Computed values

PBE0-D3(BJ)//ωB97X-D3(BJ) run on SO2(OH)⁺ + H + 2e⁻ channel in electron ionization of gaseous SO(OH)2, parent molecule: sulfurous acid (remark: not checked against measurements) finished: reaction threshold energy from thermochemistry at 0 K = 13.18 eV
r2SCAN run on zinc-blende GeSi, interstitial Si, chemically ordered alloy, defect charge 0 (remark: such values missed their lab check; one k-point can split like atoms by about 0.3 eV) finished: mean initial-state Ge 2p binding energy shift of 2 atoms at 6.4 Å from the defect centre, relative to the pristine crystal = -0.17 eV
r2SCAN run on a-InGaZnO4 model prepared by cooling at 270 K/ps, In atom (bonded to 6 O; 2.55 Å from the defect) at an O vacancy (charge +2; the missing O was bonded to 3 In and 1 Zn; nearest metals In at 1.8 Å, Zn at 2.2 Å, In at 2.4 Å, In at 2.6 Å and Zn at 3.3 Å) (remark: not checked against measurements; a learned potential made the glass; includes a lasting rearrangement of the glass; without the cell's charged background, about 0.2 eV higher per unit of positive charge; with the core hole its sign may differ) finished: In 1s binding energy shift in the initial-state approximation, relative to the In mean in the pristine film = 0.24 eV, In 1s binding energy shift in the initial-state approximation, relative to the same atom without the defect = 0.53 eV
PBEsol ΔSCF on r2SCAN+rVV10 geometries run on clean (100) surface of TiN, C atom (bonded to 2 O and C) of intact adsorbed EtCOOH, coverage = 0.86/nm2 (remark: its lab check passed, but had no case like this; at best metastable, as a reacted form is lower) finished: binding energy Eb of the carbon 1s level with respect to the Fermi energy after calibration to one experimental line = 287.63 eV
RPBE//rev-vdW-DF2 run on CH4 adsorbate on RuAl(100), Al-terminated (remark: the same calculation in rev-vdW-DF2 missed its lab check) finished: adsorption energy E_ads (negative = bound) = 0.04 eV
ωB97M-V/SMD//B3LYP-D4 with no outer waters and a literature proton hydration energy run on acid dissociation [InCl3(H2O)3] ⇌ [InCl3(OH)(H2O)2]⁻ + H⁺ in water (remark: this method missed its lab check; the method's mean absolute error on like measurements is 4.1 log units) finished: acid dissociation exponent at 25 °C = 4.9, standard-state reaction Gibbs free energy (25 °C) = 28.2 kJ/mol
HSE06 run on hafnon (HfO4Si), antisite Si on the Hf sublattice, charge +1, spin 1/2, about C1 symmetry, nucleus: Si with 5 O at 1.74 to 1.87 Å and 1 Si at 2.54 Å, part of the defect, 3.05 Å from the atom with the most spin (remark: a lower, rearranged state exists) finished: net unpaired spin inside the atomic Voronoi polyhedron = -0.002 electrons
dielectric-dependent range-separated hybrid r2SCAN run on Se-site N in free-standing InSe single layer (remark: such values missed their lab check) finished: (+1/0) donor level above the valence band = 0.47 eV, (+1/0) donor level below the conduction band = 2.70 eV, position of the +1/0 defect transition level relative to E_vac = -6.47 eV, (0/−1) acceptor level above the valence band = 1.84 eV, (0/−1) acceptor level below the conduction band = 1.34 eV, position of the 0/-1 defect transition level relative to E_vac = -5.11 eV
HSE06 on r2SCAN+rVV10 geometries run on antipolar orthorhombic Hf0.5Zr0.5O2 (space group Pbca) in which gadolinium and gallium substitute for 6.25% and 6.25% of the cations, respectively, and 3.12% of the oxygen sites are left empty to compensate, fully relaxed, single Hf14Zr14Gd2Ga2O62 SQS (remark: not checked against measurements; 4f levels left out) finished: HOMO energy relative to the polar Pca2_1 phase, anion-aligned = -0.09 eV, anion-aligned conduction band edge, with the polar Pca21 phase's conduction band edge as zero = -0.14 eV
ωB97M-V//ωB97X-D3(BJ) run on gas-phase ion-pair formation e⁻ + GaMe2(NHtBu) → GaMe2⁻ + NHtBu⁺ (rearranged) + e⁻ (remark: not checked against measurements) finished: reaction threshold energy from thermochemistry at 0 K = 7.63 eV
HSE06 run on bixbyite In2O3, substitutional Ca on the In site, charge 0, spin 1/2, on the In site with 6 O at a mean 2.18 Å, about C1 symmetry, nucleus: In with 6 O at 2.12 to 2.24 Å, 2.23 Å from the atom with the most spin (remark: a lower, rearranged state exists) finished: e²Qq/h of ¹¹⁵In = 184 MHz, quadrupole asymmetry parameter = 0.47, net unpaired spin inside the atomic Voronoi polyhedron = -0.007 electrons, spin-up minus spin-down s occupation in the atom's PAW sphere = -0.003 electrons, spin-up minus spin-down p occupation in the atom's PAW sphere = -0.006 electrons, d-projected spin magnetization within the atom's PAW sphere = -0.001 electrons
optB88-vdW//rev-vdW-DF2 run on reaction Ni(Cp)* → Ni(cyclo[CCHCHCHCH])* + H* on Ni/Si-terminated NiSi(010) (axes b < a < c) (remark: this method puts whole depositions too far uphill) finished: energy of reaction with all species adsorbed separately = 0.13 eV
ωB97M-V/SMD//B3LYP-D4 with 12 explicit outer waters run on dissociation of aqueous [Ni(C2H8N2)(H2O)4]²⁺ into [Ni(C2H8N2)(OH)(H2O)3]⁺ and H⁺, ligand, in any protonation state: ethylenediamine (remark: this method missed its lab check; the method's mean absolute error on like measurements is 1.6 log units) finished: acid dissociation exponent at 25 °C = 8.7, standard-state reaction Gibbs free energy (25 °C) = 49.5 kJ/mol
PBEsol run on hydroxylated monoclinic HfO2(-111) with terminal and bridging OH densities of 2.3 and 2.3 nm⁻² respectively, band of the O-H stretch of hydrogen-bonded OH bonded to two Hf (one mode per cell) at the reacting site before the step O-H* + O-HfCl3* → (O)2HfCl2* + HCl (earlier: HfCl4 binds at O-H and loses Cl as HCl), 1.3 nm² supercell finished: average bond length for the stretching mode = 1.038 angstrom
a collision-limit estimate on PBE0-D3(BJ) run on gas-phase reaction Ti(NMe2)3(OtBu) → Ti(NMe2)3 + OtBu (remark: not checked against measurements) finished: upper-limit estimate of log10(k∞ / s⁻¹) at T = 200 °C = -28.3, upper-limit estimate of log10(k∞ / s⁻¹) at T = 300 °C = -20.0, upper-limit estimate of log10(k∞ / s⁻¹) at T = 400 °C = -14.1
a collision-limit estimate on ωB97M-V//PBE0-D3(BJ) run on the gas-phase reaction [MgMe2]2 → 2 MgMe2 (remark: not checked against measurements) finished: upper-limit estimate of log10(k∞ / s⁻¹) at T = 200 °C = 5.5, upper-limit estimate of log10(k∞ / s⁻¹) at T = 300 °C = 7.4, upper-limit estimate of log10(k∞ / s⁻¹) at T = 400 °C = 8.7